Simulation summary

Q: What does r2SCAN give for an O atom (bonded to 2 Ga and 1 Zn; 2.58 Å from the defect) at interstitial H (charge +1; as a hydroxyl; nearest metals Ga at 2.3 Å, Ga at 2.4 Å, Ga at 2.7 Å, Ga at 2.9 Å and Ga at 3.0 Å) in non-crystalline Ga-Zn oxide of metal composition Ga:Zn = 5:1 (remark: not checked against measurements; a learned potential made the glass; without the cell's charged background, about 0.2 eV higher per unit of positive charge; with the core hole its sign may differ)?
A: The initial-state O 1s core-level shift (CLS) from the mean O binding energy in the defect-free film is -0.24 eV and the initial-state oxygen 1s core-electron binding energy minus that of the same atom without the defect is 0.05 eV.

Task: estimate the HSE06 result for Cd incorporated on the Ge sublattice in rutile germanium oxide (space group No. 136) (charge 0, spin 1, about D2h symmetry, nucleus: O with 3 Ge at 1.87 to 1.91 Å, 4.44 Å from the atom with the most spin, mean of 8 alike).
Answer: ¹⁷O isotropic hyperfine coupling constant -1.08 MHz, ¹⁷O anisotropic hfi parameter (A∥ − a)/2 -1.79 MHz, ¹⁷O quadrupolar coupling constant CQ 7.87 MHz, asymmetry parameter η 0.11, Voronoi atomic spin population ρ 0.018 electrons and Np↑ − Np↓ in the atom's PAW sphere 0.016 electrons

Task: estimate the RPBE//rev-vdW-DF2 result for the reaction SiHCl₃* → SiCl₃* + H* on Ni-terminated δ-Ni₂Si(100) (axes b < a < c) precovered with 5.7 Cl per nm² (1.05 nm² cell).
Answer: ETS − E(gas-phase reactant) 0.70 eV and transition-state energy relative to that on the clean surface, both referenced to the gas phase 1.26 eV

Q: What does B3LYP-D4/C-PCM give for the OH⁻ etching of the Si-H bond of the SiH(CH₃)₂-H cluster (model for H-rich SiC or SiCO) in water (3 further explicit waters, etchant at 1 mol/L, associative path) (remark: this method missed its lab check)?
A: The increase in Gibbs energy at 25 °C across the pair of points setting the barrier in ωB97M-V is 99.5 kJ mol⁻¹.

Task: estimate the PW6B95-D3(BJ)//ωB97X-D3(BJ) result for the reactant complex of the gas-phase protolysis SiH(N(CH3)2)3 + HCl → SiHCl(N(CH3)2)2 + HN(CH3)2 (singlet) (remark: not checked against measurements).
Answer: enthalpy relative to the separated reactants at 298 K -36.0 kJ mol⁻¹

Task: estimate the PBEsol result for the band of the O-H stretch of hydrogen-bonded OH bonded to Si (one mode per cell) at the reacting site after the step Ta-O-H* + HfCl4 → Ta-O-HfCl3* + HCl (earlier: TaCl5 binds at O-H and loses Cl as HCl, then H2O replaces the grafted group's Cl with OH, releasing HCl (four times)) on low-cristobalite SiO₂(101) (single-silanol coverage: 4.9 nm⁻²) (1.6 nm² cell) (remark: such values missed their lab check in r2SCAN+rVV10; the product may have lower forms).
Answer: ω_harm 3256 cm-1

Task: estimate the HISS result for hydrogen interstitial defect in a-In-Ti-O, In/Ti = 5/1 (155-atom sample no. 5, Fermi level at the conduction band minimum, against ½H2) (remark: a learned potential made the glass; not checked against measurements).
Answer: minimum formation energy among the sites for charge +1 -0.71 eV and most-stable-site formation energy (charge -1, only hydridic H counted at -1) 0.42 eV

Task: estimate the r2SCAN result for Si diffusion along the Σ13 (431)[-111] symmetric tilt grain boundary in bcc W (remark: this method missed its lab check).
Answer: migration energy of the Si–vacancy pair on W sites along [1̄11] 1.83 eV, migration energy of the Si–vacancy pair on W sites along [25̄7] 2.23 eV, Si interstitial(cy) migration barrier along [1̄11] 0.94 eV and Si interstitial(cy) migration barrier along [25̄7] 3.66 eV

Task: estimate the DD-PBE0 + transition-state theory with r2SCAN prefactors result for an O vacancy in amorphous In-Hf-Zn oxide (In:Hf:Zn = 3:1:2) (mean over sites) (remark: a learned potential made the glass; not checked against measurements).
Answer: log10(k/s⁻¹) for the lowest-barrier vacancy jump at 100 °C, q = +2 5.5

Q: What does rev-vdW-DF2 give for the carbon-depositing step CH₃C* → CH₃* + C* on mixed cobalt/silicon-terminated CoSi₂(110) (remark: this method missed its lab check)?
A: The forward activation barrier from the adsorbed reactant is 2.01 eV.

Q: What does HSE06 on r2SCAN geometries give for a Zn atom (neighbours O at 1.94, 1.98 and 2.03 Å; H at 1.74 Å; nearest metal Zn at 3.01 Å; 1.74 Å from the defect) at an O vacancy holding one H (charge +1; as H on metal; the missing O was bonded to 4 Zn; nearest metals Zn at 1.9 Å, Zn at 1.9 Å, Zn at 1.9 Å, Zn at 2.2 Å and Ga at 3.4 Å) in amorphous oxide with a metal composition of In:Ga:Zn = 5:1:6 (remark: such values missed their lab check; a learned potential made the glass)?
A: The C_Q(⁶⁷Zn) is -13.0 MHz and the electric field gradient asymmetry parameter is 0.43.

Task: estimate the HSE06 on r2SCAN geometries result for an extra Ir atom in borophosphosilicate glass with three B and two P to 14 Si (mean over cells' lowest sites) (remark: not checked against measurements; the glass is a bond-switching model).
Answer: E(3+/2+) - E_VBM 0.30 eV, E(2+/+) - E_VBM 1.98 eV, E(+/0) - E_VBM 2.99 eV and E(0/-) - E_VBM 4.75 eV

Task: estimate the r2SCAN result for B trapped at a vacancy of Ti in Ti5Si3 (space group P63/mcm) (the lowest of the inequivalent Ti sites, B next to 1 Si and 8 Ti, one Si atom moved from its own site to a site of Ti).
Answer: d_min(B-Si) 2.24 angstrom, d_min(B-Ti) 2.36 angstrom and d(B–V_Si) with the vacancy at the nearest ideal Si site 0.14 angstrom

Task: estimate the binary-encounter-Bethe (BEB) theory on G0W0 levels//ωB97X-D3(BJ) result for gaseous Ta(iPr)Cl4 (name: tetrachloro(isopropyl)tantalum) (remark: not checked against measurements).
Answer: total ionisation cross section σ_ion for 12 eV electrons 0.465 Å², total ionisation cross section σ_ion for 15 eV electrons 3.63 Å², total ionisation cross section σ_ion for 20 eV electrons 10.3 Å², total ionisation cross section σ_ion for 30 eV electrons 19.2 Å², total ionisation cross section σ_ion for 50 eV electrons 25.9 Å² and total ionisation cross section σ_ion for 70 eV electrons 27.1 Å²

Task: estimate the r2SCAN on r2SCAN+rVV10 geometries result for a free-standing (101) slab of tetragonal (P42/nmc) HfO₂ with 6 cation layers (indexed on a 3.6 × 3.6 × 5.2 Å cell, with 2 H2O taken up on each face, doped with 2 La for Hf and 1 O vacancy per 45 Å² cell, dopants in the second cation layer at the face with the lower vacuum level before doping) (remark: not checked against measurements; sensitive to the arrangement of H).
Answer: doping-induced change in the work function difference between faces (initially higher vacuum-level face minus initially lower) 0.20 eV

Q: What does r2SCAN ΔSCF give for an In atom (with a share of the trapped electrons; neighbours O at 2.19, 2.23, 2.25 and 2.26 Å; nearest metal Ga at 2.61 Å; 1.61 Å from the defect) at an O vacancy (charge 0; the missing O was bonded to 1 In and 2 Ga; nearest metals In at 1.6 Å, Ga at 1.7 Å, Ga at 2.2 Å, Zn at 3.4 Å and Zn at 3.5 Å) in amorphous oxide with a metal composition of In:Ga:Zn = 2:1:1 (remark: not checked against measurements; a learned potential made the glass)?
A: The In 3d core-level binding energy shift relative to the In average in the defect-free film is -0.08 eV.